Computed values

In7GaTe8 (space group C2), neutral Ga interstitial, 32-atom cell, from the pure elements
functional: r²SCAN
remark: doubtful: it includes the strain energy of another functional's geometry
formation energy E_f: 2.0 eV

trigonal Ca₂Ni₃CuSi₂ (space group P3m1, #156), neutral N in an interstitial position (Nᵢ), periodic cell with 32 atoms
functional: vdW-DF2
DOS within ~0.4 eV of E_F: 0.488 states/eV per atom

tetragonal Cd₅STe₄ (space group I4̄m2, #119), Se substitutional on S (Se_S), 1/5 substitution
functional: DD-r²SCANH
calculated maximum bandgap in the neighbourhood of the Fermi energy: 1.769 eV
calculated E_gap (HOMO-LUMO): 1.769 eV

orthorhombic Cd₄Hg₂S₅Te (space group C222, #21)
functional: GW (G0W0@r²SCAN)
calculated maximum bandgap in the neighbourhood of the Fermi energy: 1.094 eV
calculated E_gap (HOMO-LUMO): 1.094 eV

monoclinic CaAl₂O₄ (space group P2₁/m, #11), Br substitutional on O (Br_O) (site 3 of 4), 1/16 substitution
functional: GGA-PBEsol
ΔE_sub: 7.3 eV

monoclinic CoTiRhSe₄ (space group Cm, #8), (010) surface plane, slab thickness = 7.0 Å
functional: HSE
calculated E_g: 0.9 eV

Mg2SSe (space group I-42d), (110) surface, 12.3 Å film
functional: HSE
calculated E_g (direct): 3.957 eV

Hf4Ta3C7 (space group C2/m)
functional: WC
calculated E_g: 0.0 eV

monoclinic Sn₂Si₅C (space group Pm, #6), neutral Si-on-C antisite defect (Si_C), 32-atom supercell, referenced to the pure elements
functional: PET-OMat-S (machine-learned potential)
formation energy E_f: -2.6 eV

tetragonal AuCuIn₄ (space group P4/mmm, #123)
functional: GGA-PBEsol
lowest optical phonon frequency at Γ (imaginary shown as negative): 67.26 cm^-1

trigonal TiTa₃Nb₂C₃ (space group P3m1, #156)
functional: GGA-PBEsol
DOS within ~0.4 eV of E_F: 0.538 states/eV per atom

monoclinic Pt₃Se₄Te₂ (space group Cm, #8), 2D sheet, number of layers: 1
functional: HSE06+D3(BJ)
remark: doubtful
electron affinity χ: 3.8 eV